Calculated properties

Calculations on an Al dopant on a Pt site in PtTe [R-3m, #166] (substitution level 1/14) with PET-OMAD-S (machine-learned potential) (remark: doubtful: it includes the strain energy of another functional's geometry) yield a substitution energy of -0.05 eV.

Calculations on a Ca dopant on a Sr site (14-fold site) in Sr5Bi2O2 [P4/mmm, #123] (substitution level 1/20) with PBEsol yield a substitution energy of -0.21 eV.

With r2SCAN, we obtain for a Ti dopant on a Cd site in CdCN2 [R-3m, #166] (substitution level 1/16) a substitution energy of -1.78 eV.

Calculations on a Fe dopant on a Si site in L12 Ni3Si (substitution level 1/8) with HSE06 (remark: doubtful) yield a substitution energy of -0.40 eV.

Calculations on a Mo dopant on an Al site (6-fold site) in theta-Al2O3 (substitution level 1/12) with PBEsol yield a substitution energy of 5.12 eV.

Calculations on a Cl dopant on a Se site (site 1 of 2) in Sc5SbSe4 [C2/m, #12] (substitution level 1/12) with r²SCAN+D3(BJ)+SOC (remark: doubtful: it includes the strain energy of another functional's geometry) yield a substitution energy of 0.89 eV.

Calculations on an Ag dopant on a Mn site in MnBiVO5 [P1, #1] (substitution level 1/4) with r²SCAN+rVV10 (remark: doubtful: it includes the strain energy of another functional's geometry) yield a substitution energy of 3.47 eV.

With PBEsol, we obtain for Cd substituting for Mg in Mg6Si2N [Fm-3m] (1 in 48) a substitution energy of 0.83 eV.

With r²SCAN+D3(BJ), we obtain for a Cl dopant on a S site in LaSAt [R-3m, #166] (substitution level 1/8) a substitution energy of 0.70 eV.

Calculations on a Zn dopant on a Cu site in stannite Cu2FeSnS4 (substitution level 1/8) with PET-OMat-S (machine-learned potential) (remark: not the ground state) yield a substitution energy of -0.50 eV.

Calculations on a Hf dopant on a Ta site in Ta3Al2C [P4132, #213] (substitution level 1/12) with LDA (remark: doubtful: it includes the strain energy of another functional's geometry) yield a substitution energy of -0.24 eV.

Calculations on a Nb dopant on a Sb site (3-fold site) in Sb2AsS2 [C2/m, #12] (substitution level 1/12) with vdW-DF3-opt1 yield a substitution energy of 0.40 eV.

Calculations on an In dopant on a Sn site in ScPt9Sn2 [P4/mmm, #123] (substitution level 1/4) with HSE06 (remark: doubtful: it includes the strain energy of another functional's geometry) yield a substitution energy of -0.04 eV.

Calculations on Cl substituting for S (site 1 of 3) in Ag2CdSiS4 [Pmn21] (1 in 16) with PET-OMat-S (machine-learned potential) yield a substitution energy of -0.03 eV.

With PET-MAD-S 1.6 (machine-learned potential), we obtain for Sb substituting for Si in TiSiC2 [P63mc] (1 in 8) a substitution energy of 2.43 eV.

With HSE06, we obtain for a Hg dopant on a Ga site in LaCu2Ga3 [P6/mmm, #191] (substitution level 1/18) a substitution energy of 0.50 eV.

With PBEsol, we obtain for an In dopant on a Ge site in GeSi12C [R3m, #160] (substitution level 1/4) a substitution energy of 1.39 eV.

Calculations on an In dopant on a Si site in YCuSi [P4/nmm, #129] (substitution level 1/8) with PBEsol yield a substitution energy of 1.16 eV.

With LDA, we obtain for a Hf dopant on a Ta site in SrTa2O6 [P4/mmm, #123] (substitution level 1/8) (remark: doubtful: it includes the strain energy of another functional's geometry) a substitution energy of 0.77 eV.

Calculations on P substituting for As (site 1 of 3) in CuGe3As4 [Pmn21] (1 in 16) with r2SCAN yield a substitution energy of -0.11 eV.

Calculations on a B dopant on a C site (6-fold site) in Al8C3N4 [R-3m, #166] (substitution level 1/9) with PET-MAD-S 1.6 (machine-learned potential) yield a substitution energy of 0.37 eV.

With rVV10, we obtain for a Cu dopant on a Te site in hexagonal GaTe (substitution level 1/16) a substitution energy of 2.30 eV.

Calculations on Mg substituting for Zn in Ru2ZnAl3 [P4/mmm] (1 in 4) with r²SCAN+SOC yield a substitution energy of 0.40 eV.

With HSE06, we obtain for a Zn dopant on a Tl site in BaTl2S2 [R-3m, #166] (substitution level 1/14) (remark: doubtful: it includes the strain energy of another functional's geometry) a substitution energy of 0.88 eV.

With PET-OMat-S (machine-learned potential), we obtain for an In dopant on a Ge site (site 3 of 4) in SnGe4Si7 [Cm, #8] (substitution level 1/12) a substitution energy of 0.95 eV.

Calculations on a Ga dopant on a Mn site in orthorhombic MnAl6 (substitution level 1/4) with HSE06 yield a substitution energy of 0.94 eV.

Calculations on a Mn dopant on a Fe site in FeNi5P [P4/mmm, #123] (substitution level 1/4) with r2SCAN yield a substitution energy of -0.45 eV.

Calculations on Pd substituting for Ni in ScNi2B [P3212] (1 in 18) with r2SCAN yield a substitution energy of -0.09 eV.

Calculations on Au substituting for Ag in delafossite AgAlO2 [R-3m] (1 in 7) with mBEEF (remark: doubtful: it includes the strain energy of another functional's geometry) yield a substitution energy of 0.18 eV.

With PET-OMAD-S (machine-learned potential), we obtain for a Na dopant on a Ca site in CaRhAl5 [P4/mmm, #123] (substitution level 1/4) a substitution energy of 1.48 eV.

With BEEF-vdW, we obtain for an As dopant on a Se site in InGa3Te3Se [P3m1, #156] (substitution level 1/4) (remark: doubtful: it includes the strain energy of another functional's geometry) a substitution energy of 1.30 eV.

With PBEsol, we obtain for Cr substituting for Mn in Ti2MnFePt2Ga2 [P-4m2] (1 in 4) a substitution energy of 0.42 eV.